DFT results

| Compound | Case | Functional | Remark | Result |
|---|---|---|---|---|
| a 3-atom Al cluster on bare C54-TiSi2(001) | lowest form found, unreacted with the surface | r2SCAN+rVV10 | this method missed its lab check; rests on an intact structure that is metastable against reacting with the surface; the thin slab distorts; the surface is metastable, as it has a lower form | binding energy per atom relative to isolated adatoms (positive = bound) 0.40 eV; energy to remove one atom from the cluster as an isolated adatom 0.56 eV |
| a 3-atom Zn cluster on bare tetragonal W2N(001), of the β-Mo2N type | lowest form found, unreacted with the surface | RPBE | the same calculation in r2SCAN+rVV10 missed its lab check; the surface is metastable, as it has a lower form | binding energy per atom relative to isolated adatoms (positive = bound) -0.04 eV; energy to remove one atom from the cluster as an isolated adatom 0.31 eV; per-atom energy with the bulk metal as zero -0.29 eV; average binding energy per atom of the supported cluster, free-atom reference (positive = bound) 1.03 eV |
| a 5-atom Mg cluster on α-cristobalite SiO2(101) with 4.9 F per nm² | lowest form found, unreacted with the surface | DFT-PBEsol | the same calculation in r2SCAN+rVV10 missed its lab check | binding energy per atom relative to isolated adatoms (positive = bound) 0.44 eV; energy to remove one atom from the cluster as an isolated adatom 0.49 eV; per-atom energy with the bulk metal as zero 1.22 eV; average binding energy per atom of the supported cluster, free-atom reference (positive = bound) 0.49 eV; splitting energy into 3-atom + 2-atom adsorbed clusters 1.41 eV |
| zinc cluster (n = 2) on a monolayer MoTe2 support | most favorable adsorption geometry found, cluster unreacted with the surface | rev-vdW-DF2 | the same calculation in r2SCAN+rVV10 missed its lab check; a cluster changed between flat and heaped in this method | binding energy per atom relative to isolated adatoms (positive = bound) 0.06 eV; energy to remove one atom from the cluster as an isolated adatom 0.11 eV; per-atom energy with the bulk metal as zero 0.89 eV; average binding energy per atom of the supported cluster, free-atom reference (positive = bound) 0.21 eV |
| zinc cluster (n = 6) on a monolayer MoSe2 support | most favorable adsorption geometry found, cluster unreacted with the surface | DFT-PBEsol | the same calculation in r2SCAN+rVV10 missed its lab check; a larger cell may hold a lower, longer shape | binding energy per atom relative to isolated adatoms (positive = bound) 0.42 eV; energy to remove one atom from the cluster as an isolated adatom 0.74 eV; per-atom energy with the bulk metal as zero 0.99 eV; average binding energy per atom of the supported cluster, free-atom reference (positive = bound) 0.60 eV; splitting energy into 4-atom + 2-atom adsorbed clusters 0.96 eV; splitting energy into 3-atom + 3-atom adsorbed clusters 0.82 eV |
| Nb cluster with 3 atoms on Pt(111) | most favorable adsorption geometry found, cluster unreacted with the surface | RPBE | the same calculation in r2SCAN+rVV10 missed its lab check | binding energy per atom relative to isolated adatoms (positive = bound) -0.49 eV; energy to remove one atom from the cluster as an isolated adatom -0.55 eV; per-atom energy with the bulk metal as zero 0.35 eV; average binding energy per atom of the supported cluster, free-atom reference (positive = bound) 6.04 eV |
| a 2-atom Pd cluster on a free monolayer of MoS2, with one top S in 16 missing | lowest form found, unreacted with the surface | rev-vdW-DF2 | the same calculation in r2SCAN+rVV10 missed its lab check; each separated part has a vacancy of its own; the flat form isn't level | binding energy per atom relative to isolated adatoms (positive = bound) -0.89 eV; energy to remove one atom from the cluster as an isolated adatom -1.78 eV |
| a 2-atom Ag cluster on monolayer 1T-SnS2 | lowest form found, unreacted with the surface | r2SCAN+rVV10 | this method missed its lab check | binding energy per atom relative to isolated adatoms (positive = bound) -0.14 eV; energy to remove one atom from the cluster as an isolated adatom -0.29 eV; per-atom energy with the bulk metal as zero 1.55 eV; average binding energy per atom of the supported cluster, free-atom reference (positive = bound) 1.62 eV |
| a 3-atom Co cluster on Si(100)-(2×1), with one Cl on each dimer atom | lowest form found, including any reaction with the surface | r2SCAN+rVV10 | this method missed its lab check; an atom lies within the surface; the lowest form lies wholly beneath the top layer; it reacts with the surface, and a lower structure may well be missing | binding energy per atom relative to isolated adatoms (positive = bound) 0.51 eV; average binding energy per atom of the supported cluster, free-atom reference (positive = bound) 3.99 eV |
| cluster of 4 gold atoms on the molybdenum (110) surface with half a monolayer of oxygen ordered (2×1) in threefold hollow sites | most favorable adsorption geometry found, cluster unreacted with the surface | DFT-PBEsol | the same calculation in r2SCAN+rVV10 missed its lab check; a larger cell may hold a lower, longer shape | binding energy per atom relative to isolated adatoms (positive = bound) 0.05 eV; energy to remove one atom from the cluster as an isolated adatom -0.41 eV; per-atom energy with the bulk metal as zero 0.44 eV; average binding energy per atom of the supported cluster, free-atom reference (positive = bound) 3.29 eV; splitting energy into 2-atom + 2-atom adsorbed clusters -0.27 eV |
| clean MgO(100) surface with an adsorbed Nb_4 cluster | most favorable adsorption geometry found, cluster unreacted with the surface | rev-vdW-DF2 | the same calculation in r2SCAN+rVV10 missed its lab check | binding energy per atom relative to isolated adatoms (positive = bound) 3.05 eV; energy to remove one atom from the cluster as an isolated adatom 4.87 eV; per-atom energy with the bulk metal as zero 2.64 eV; splitting energy into 2-atom + 2-atom adsorbed clusters 3.51 eV |
| a 6-atom Rh cluster on bare wurtzite ZnO(10-10) | lowest form found, unreacted with the surface | rev-vdW-DF2 | the same calculation in r2SCAN+rVV10 missed its lab check; the intact adatom is only metastable; rests on an intact structure that is metastable against reacting with the surface | binding energy per atom relative to isolated adatoms (positive = bound) 1.68 eV; energy to remove one atom from the cluster as an isolated adatom 2.14 eV |